r²SCAN+rVV10 run on RbKNaBi (space group P63mc) finished: conduction-band effective mass parallel to the ab plane = 0.10 m_e, m_e* along c = 0.14 m_e
r²SCAN run on AgAsOS (space group P21) finished: formation enthalpy = -0.58 eV per atom